Computed values

According to DFT (LDA), CrGaSe3 [P-1] has a largest atomic spin magnetic moment of 3.313 Bohr magnetons. According to hybrid DFT (HSE06), MoSn2O6 [P4_2/mnm] has a largest atomic spin magnetic moment of 1.281 Bohr magnetons. According to HISS, NpTe [Fm-3m] has a largest atomic spin magnetic moment of 3.788 Bohr magnetons. At the Hartree-Fock level, Ag_Hg (next to 4 Te) in Hg4STe3 [P-4m2] (1/16 substitution) shows a largest atomic spin magnetic moment of 0.406 Bohr magnetons. According to DFT (r2SCAN), Br substituting for O (3-fold site) in M-YTaO4 [C2/c] (1 in 16) (remark: doubtful: differences from other cells or methods may come from unequal k-meshes, smearings or other settings) has a largest atomic spin magnetic moment of 0.255 Bohr magnetons. According to DFT (r2SCAN), the (11-20) surface of SrCoSeO6 [P312] (9.7 Å film) has a largest atomic spin magnetic moment of 1.943 Bohr magnetons. At the r2SCAN+D3(BJ) level, KNaRu2O6 [C2/c] (remark: not the ground state) shows a largest atomic spin magnetic moment of 0.482 Bohr magnetons. According to LDA+U, the (010) surface of BaMnF4 [Cmc21] (7.5 Å film) (remark: not the ground state) has a largest atomic spin magnetic moment of 4.641 Bohr magnetons. According to HISS, Ti2Cr2CN3 [R-3m] has a largest atomic spin magnetic moment of 2.643 Bohr magnetons. At the LDA+U level, the (101) face of MnFe2F8 [I-42m] (4.3 Å slab) (remark: not the ground state) shows a largest atomic spin magnetic moment of 4.569 Bohr magnetons. According to r2SCAN+rVV10, a nanosheet of MnSnSe4 [C2/m] (2-layer slab) has a largest atomic spin magnetic moment of 3.409 Bohr magnetons. At the DFT (r2SCAN) level, NbMoHf2O8 [C222] shows a largest atomic spin magnetic moment of 2.401 Bohr magnetons. At the hybrid DFT (HSE06) level, the (110) face of Co2ZnAl3 [P4/mmm] (4.0 Å slab) shows a largest atomic spin magnetic moment of 1.616 Bohr magnetons. According to vdW-DF-C09, BaCoO2 [P3121] has a largest atomic spin magnetic moment of 2.397 Bohr magnetons. According to DFT (r2SCAN), N_O in BaH4O2Br2 [C2/c] (1/16 substitution) (remark: doubtful: two programs disagree under PBEsol) has a largest atomic spin magnetic moment of 0.303 Bohr magnetons. According to PBEsol+U, FeBi2SnO6 [P21/c] has a largest atomic spin magnetic moment of 3.654 Bohr magnetons. According to SCAN+rVV10, NiTl2OsO6 [Fm-3m] (remark: not the ground state) has a largest atomic spin magnetic moment of 1.732 Bohr magnetons. According to DFT (r2SCAN), MnFe3Se4 [P-42m] has a largest atomic spin magnetic moment of 3.232 Bohr magnetons. According to HSE03, Ni_Co in XA-type Fe2CoSi (1/8 substitution) has a largest atomic spin magnetic moment of 3.045 Bohr magnetons. At the hybrid DFT (HSE06) level, the (110) face of LiFeSi2O6 [C2/c] (12.6 Å slab) (remark: not the ground state) shows a largest atomic spin magnetic moment of 4.069 Bohr magnetons. At the hybrid DFT (HSE06) level, the (100) surface of MnZn2N3 [Cmc21] (4.7 Å film) (remark: not the ground state) shows a largest atomic spin magnetic moment of 1.931 Bohr magnetons. According to hybrid DFT (HSE06), MnPd5S [P4/mmm] has a largest atomic spin magnetic moment of 4.428 Bohr magnetons. At the DFT (PBEsol) level, neutral V_Ga (site 3 of 4) in Ga4Al2N5P [Cm] (36-site supercell) shows a largest atomic spin magnetic moment of 0.248 Bohr magnetons. According to hybrid DFT (HSE06), CaNi2RuO6 [R3] (remark: doubtful) has a largest atomic spin magnetic moment of 2.093 Bohr magnetons. At the MS0 level, MnCr2Se4 [Fd-3m] shows a largest atomic spin magnetic moment of 4.384 Bohr magnetons. According to TPSS, Be16PO15 [Cm] has a largest atomic spin magnetic moment of 0.338 Bohr magnetons. According to r2SCAN+rVV10, the (11-20) surface of CsFeGaF6 [P312] (5.4 Å film) (remark: doubtful: the result may have an error that comes from the set-up or the analysis) has a largest atomic spin magnetic moment of 3.398 Bohr magnetons. At the r2SCAN+rVV10 level, Ca4Ni4OF23 [P1] shows a largest atomic spin magnetic moment of 0.845 Bohr magnetons. According to hybrid DFT (HSE06), the (11-20) face of TlCrVI6 [P312] (14.2 Å slab) has a largest atomic spin magnetic moment of 3.675 Bohr magnetons. At the DFT (r2SCAN) level, Se_Cl (next to 6 Cs) in Cs3Ag2Cl3Br2 [Fmmm] (1/9 substitution) (remark: doubtful) shows a largest atomic spin magnetic moment of 0.875 Bohr magnetons. At the DFT (r2SCAN) level, neutral V_Cd in Ba2CdTe3 [Pnma] (48-site supercell) (remark: doubtful) shows a largest atomic spin magnetic moment of 0.616 Bohr magnetons. At the DFT (LDA) level, the (001) face of CrSbS3 [Pnma] (6.3 Å slab) shows a largest atomic spin magnetic moment of 3.269 Bohr magnetons.